Calculated properties

Crystal & Space group & System & Theory & Result \\
\hline
orthorhombic Gd4 O4 Se3 & No. 38 & temperature: 300 & Boltzmann equation in PET-OMat, on a structure that the potential relaxed and DFT didn't & phonon ⟨Γ/ω⟩ at 300 K (MLIP, BTE) 1.70 %; coherence fraction κ$_C$/κ$_L$ at 300 K (MLIP, BTE) 5.00 %; 4-phonon scattering normalised by total scattering for heat-transporting modes at 300 K (phonon Boltzmann equation, MLFF) 6.0 %; MLIP-BTE mean free path Λ$_{50}$ at 50% thermal conductivity accumulation at 300 K 15.9 nm \\
ZrTiInN & P-3m1 & temperature: 300 & Boltzmann equation in PET-OMat, on a structure that the potential relaxed and DFT didn't & phonon ⟨Γ/ω⟩ at 300 K (MLIP, BTE) 0.67 %; coherence fraction κ$_C$/κ$_L$ at 300 K (MLIP, BTE) 0.63 %; 4-phonon scattering normalised by total scattering for heat-transporting modes at 300 K (phonon Boltzmann equation, MLFF) 6.5 %; MLIP-BTE mean free path Λ$_{50}$ at 50% thermal conductivity accumulation at 300 K 29.7 nm \\
orthorhombic Gd2 Hf1 O5 & No. 63 & temperature: 300 & Boltzmann equation in PET-OMat, on a structure that the potential relaxed and DFT didn't & phonon ⟨Γ/ω⟩ at 300 K (MLIP, BTE) 2.12 %; coherence fraction κ$_C$/κ$_L$ at 300 K (MLIP, BTE) 4.41 %; 4-phonon scattering normalised by total scattering for heat-transporting modes at 300 K (phonon Boltzmann equation, MLFF) 5.2 %; MLIP-BTE mean free path Λ$_{50}$ at 50% thermal conductivity accumulation at 300 K 46.4 nm \\
orthorhombic O5 U1 W1 & No. 17 & temperature: 300 & Boltzmann equation in PET-OMat, on a structure that the potential relaxed and DFT didn't & phonon ⟨Γ/ω⟩ at 300 K (MLIP, BTE) 2.52 %; coherence fraction κ$_C$/κ$_L$ at 300 K (MLIP, BTE) 7.34 %; 4-phonon scattering normalised by total scattering for heat-transporting modes at 300 K (phonon Boltzmann equation, MLFF) 7.2 %; MLIP-BTE mean free path Λ$_{50}$ at 50% thermal conductivity accumulation at 300 K 19.2 nm \\
MnTaO4 & P-1 & temperature: 300, grain: 20 & Boltzmann equation in PET-OMat, on a structure that the potential relaxed and DFT didn't & phonon ⟨Γ/ω⟩ at 300 K (MLIP, BTE) 1.72 %; coherence fraction κ$_C$/κ$_L$ at 300 K (MLIP, BTE) 4.73 %; 4-phonon scattering normalised by total scattering for heat-transporting modes at 300 K (phonon Boltzmann equation, MLFF) 3.6 %; MLIP-BTE mean free path Λ$_{50}$ at 50% thermal conductivity accumulation at 300 K 35.2 nm \\
triclinic copper titanate (CuTiO$_3$) & No. 2 & temperature: 300 & Boltzmann equation in PET-OMat, on a structure that the potential relaxed and DFT didn't & phonon ⟨Γ/ω⟩ at 300 K (MLIP, BTE) 3.31 %; coherence fraction κ$_C$/κ$_L$ at 300 K (MLIP, BTE) 6.30 %; 4-phonon scattering normalised by total scattering for heat-transporting modes at 300 K (phonon Boltzmann equation, MLFF) 6.4 %; MLIP-BTE mean free path Λ$_{50}$ at 50% thermal conductivity accumulation at 300 K 43.7 nm \\
orthorhombic Ba2 Ge1 Se1 & No. 63 & temperature: 300 & Boltzmann equation in PET-MAD, on a structure that the potential relaxed and DFT didn't & phonon ⟨Γ/ω⟩ at 300 K (MLIP, BTE) 1.59 %; coherence fraction κ$_C$/κ$_L$ at 300 K (MLIP, BTE) 3.04 %; 4-phonon scattering normalised by total scattering for heat-transporting modes at 300 K (phonon Boltzmann equation, MLFF) 9.6 %; MLIP-BTE mean free path Λ$_{50}$ at 50% thermal conductivity accumulation at 300 K 24.0 nm \\
monoclinic C1 Pt2 Y6 & No. 12 & temperature: 300 & Boltzmann equation in PET-OMat, on a structure that the potential relaxed and DFT didn't & phonon ⟨Γ/ω⟩ at 300 K (MLIP, BTE) 2.90 %; coherence fraction κ$_C$/κ$_L$ at 300 K (MLIP, BTE) 8.54 %; 4-phonon scattering normalised by total scattering for heat-transporting modes at 300 K (phonon Boltzmann equation, MLFF) 5.6 %; MLIP-BTE mean free path Λ$_{50}$ at 50% thermal conductivity accumulation at 300 K 15.5 nm \\
Cd3SiO5 & P4/nmm & temperature: 300 & Boltzmann equation in PET-MAD, on a structure that the potential relaxed and DFT didn't & phonon ⟨Γ/ω⟩ at 300 K (MLIP, BTE) 11.45 % \\
monoclinic copper(II) iodate (Cu(IO$_3$)$_2$) & No. 4 & temperature: 300 & Boltzmann equation in PET-OMat, on a structure that the potential relaxed and DFT didn't & phonon ⟨Γ/ω⟩ at 300 K (MLIP, BTE) 3.92 %; coherence fraction κ$_C$/κ$_L$ at 300 K (MLIP, BTE) 22.58 %; 4-phonon scattering normalised by total scattering for heat-transporting modes at 300 K (phonon Boltzmann equation, MLFF) 13.4 %; MLIP-BTE mean free path Λ$_{50}$ at 50% thermal conductivity accumulation at 300 K 12.4 nm \\
monoclinic Ba2 Cu2 O10 Pt1 Sr1 Y2 & No. 12 & temperature: 300 & Boltzmann equation in PET-OMat, on a structure that the potential relaxed and DFT didn't & phonon ⟨Γ/ω⟩ at 300 K (MLIP, BTE) 2.71 %; coherence fraction κ$_C$/κ$_L$ at 300 K (MLIP, BTE) 14.45 %; 4-phonon scattering normalised by total scattering for heat-transporting modes at 300 K (phonon Boltzmann equation, MLFF) 5.7 %; MLIP-BTE mean free path Λ$_{50}$ at 50% thermal conductivity accumulation at 300 K 10.0 nm \\